DFT results

Q: What does hybrid DFT (HSE06) give for cubic intermetallic Mg$_{7}$In (Fm-3m)?
A: The calculated band gap is 0.00 eV.

Task: estimate the DD-r2SCANH+SOC result for monoclinic SrTeF$_{6}$ (C2/m).
Answer: calculated band gap 8.19 eV

Task: estimate the HISS result for tetragonal K$_{2}$Li$_{2}$SeTe (P4mm).
Answer: calculated band gap 3.61 eV

Q: What does r2SCAN+SOC give for monoclinic intermetallic HfAu$_{2}$CuZn$_{2}$ (C2/m)?
A: The volume is 16.1 Å³ per atom.

Q: What does MACE-MPA-0 (machine-learned potential) give for monoclinic Au$_{2}$Al$_{2}$SeS$_{3}$ (C2)?
A: The volume is 22.3 Å³ per atom.

Q: What does DFT (PBEsol) give for tetragonal intermetallic PtNi$_{4}$ (I4/m)?
A: The net magnetic moment is 0.59 μB per atom.

Task: estimate the hybrid DFT (HSE06) result for tetragonal intermetallic IrRhPt$_{10}$ (I4/mmm) (+3% biaxial strain in the (001) plane, other dimensions held).
Answer: calculated band gap 0.00 eV

Task: estimate the DFT (LDA) result for tetragonal potassium tantalum oxide K$_{3}$TaO$_{8}$ (I-42m).
Answer: calculated smallest direct gap 3.587 eV

Q: What does hybrid DFT (HSE06) give for InGa3P2Sb2 (P-4m2) (-3% biaxial strain in the (001) plane)?
A: The volume is 24.9 Å³ per atom.

Q: What does DFT (PBEsol) give for monoclinic cesium silver aluminum fluoride CsAgAlF$_{6}$ (C2) (on the lattice of RbAgAlF6)?
A: The density of states within about 0.2 eV of the Fermi level is 0.670 states/eV per atom.

Task: estimate the hybrid DFT (HSE06) result for tetragonal intermetallic NbRh$_{2}$Al$_{3}$ (P4/mmm) (+1% biaxial strain in the (001) plane) (remark: without LO-TO splitting).
Answer: highest zone-center phonon frequency 413 cm⁻¹

Task: estimate the GLLB-SC result for monoclinic barium strontium magnesium arsenide BaSr$_{3}$Mg$_{2}$As$_{4}$ (Cm).
Answer: calculated band gap 2.40 eV